Task: estimate the HSE result for Ti substituting for Hf in HfRuPdGa [I-4m2] (1 in 8) (remark: doubtful: it includes the strain energy of another functional's geometry).
Answer: substitutional energy 0.08 eV

Task: estimate the r²SCAN result for a Zn_Cd center in Ba2CdH6 [I4/mmm] (substitution level 1/5).
Answer: substitutional energy -0.43 eV

Q: What does r²SCAN give for an Ag_Pd center (site 2 of 3) in Pd3Cu3In2 [Pmmm] (substitution level 1/12)?
A: The substitutional energy is 1.24 eV.

Task: estimate the LDA result for an As_S center (next to 3 Cu and 1 Ge) in Cu2GeS3 [Imm2] (substitution level 1/15) (remark: doubtful: it includes the strain energy of another functional's geometry).
Answer: substitutional energy 1.59 eV

Task: estimate the LDA result for an As_Se center in TaPtSe2Te2 [P-3m1] (substitution level 1/8) (remark: doubtful: it includes the strain energy of another functional's geometry).
Answer: substitutional energy 0.25 eV

Q: What does r²SCAN give for a Fe_In center in 3R-AgInO2 (substitution level 1/7) (remark: doubtful: the run may have ended in a false, metastable or unconverged electronic or spin state)?
A: The substitutional energy is 2.01 eV.

Q: What does GGA-PBEsol give for Al substituting for Ge (4-fold site) in LiLaGe2 [Pnma] (1 in 16)?
A: The substitutional energy is 0.74 eV.

Task: estimate the r²SCAN+rVV10+SOC result for an In_Al center (4-fold site) in Sr2Pt4CuAl3 [P-4m2] (substitution level 1/12) (remark: doubtful: it includes the strain energy of another functional's geometry).
Answer: substitutional energy 0.48 eV

Q: What does LDA give for Nb substituting for Ti in TiPtSi [Pnma] (1 in 8) (remark: doubtful: it includes the strain energy of another functional's geometry)?
A: The substitutional energy is 0.62 eV.

Task: estimate the rev-vdW-DF2 result for an Au_Nb center (11-fold site) in Nb5Si3 [Fmmm] (substitution level 1/20) (remark: doubtful: it includes the strain energy of another functional's geometry).
Answer: substitutional energy 1.99 eV

Task: estimate the optB88-vdW result for a Pt_Pd center in MgPd2Cu [P4/mmm] (substitution level 1/16) (remark: doubtful: it includes the strain energy of another functional's geometry).
Answer: substitutional energy -0.19 eV

Q: What does SevenNet-l3i5 (machine-learned potential) give for a P_S center in Ag2HgGeSTe3 [Cm] (substitution level 1/4)?
A: The substitutional energy is 0.79 eV.

Task: estimate the MACE-MPA-0 (machine-learned potential) result for Ru substituting for Zn in zinc-blende ZnSe [F-43m] (1 in 16).
Answer: substitutional energy 3.10 eV

Task: estimate the r²SCAN result for a Mg_Ca center (site 2 of 2) in two-layer pseudowollastonite (CaSiO3) (substitution level 1/6).
Answer: substitutional energy 1.90 eV

Task: estimate the LDA result for a Co_Cu center in Ag2CuSnSe4 [I-4] (substitution level 1/4) (remark: doubtful: it includes the strain energy of another functional's geometry).
Answer: substitutional energy 0.38 eV

Task: estimate the r²SCAN result for an Ag_Pd center (site 2 of 3) in Pd5AuAl6 [P2/m] (substitution level 1/20).
Answer: substitutional energy 1.74 eV